Task: estimate the r2SCAN result for Y5P [R-3m].
Answer: formation energy -0.54 eV per atom

Q: What does MS1 give for Mo2STe3 [#156] (P3m1 order with 18% unlike pairs) (remark: doubtful: it includes the strain energy of another functional's geometry)?
A: The formation energy is -0.37 eV per atom.

Q: What does LDA give for C10H8ClP3 [P-1] (remark: doubtful: it includes the strain energy of another functional's geometry)?
A: The formation energy is 0.10 eV per atom.

Task: estimate the RPA@r2SCAN result for ZrPdAuTl [#216].
Answer: formation energy -0.43 eV per atom

Q: What does vdW-DF give for RuPtAl2 [#123]?
A: The formation energy is -0.91 eV per atom.

Task: estimate the r2SCAN result for Zr4CrAlN2 [P-6m2] (remark: doubtful).
Answer: formation energy -0.87 eV per atom

Q: What does PBEsol give for SnWS4 [#115]?
A: The formation energy is -0.53 eV per atom.

Task: estimate the PET-OMAD-S (machine-learned potential) result for Au2Ag4Sn3 [#2].
Answer: formation energy -0.06 eV per atom